La4Si2O7S3 in I41/amd, S vacancy, site 4a at 0 0.75 0.12; r2SCAN with HSE06 band edges (remark: further charges may be stable); transition level above valence band (+2/+1): 2.50 eV; transition level below conduction band (+2/+1): 1.24 eV; transition level above valence band (+1/0): 3.31 eV; transition level below conduction band (+1/0): 0.43 eV
clinopyroxene CaZnGe2O6 in C2/c, Ge vacancy; r2SCAN with HSE06 band edges; unpaired electrons (charge +2): 0.00; unpaired electrons (charge +1): 1; unpaired electrons (charge 0): 2; unpaired electrons (charge -1): 1; unpaired electrons (charge -2): 0.00; unpaired electrons (charge -3): 1
Cr3Si-type triniobium aluminide, dilute-limit As incorporation; r2SCAN (remark: it replaces Al); heat of solution at saturation: 0.24 eV; change of volume: -2.2 Å³ per solute atom
monoclinic Sr5Ga6O14(010) surface in P21/c, top layer half a layer of Sr2Ga2O4, then O, from the bulk band edges; r2SCAN; electron affinity: 2.17 eV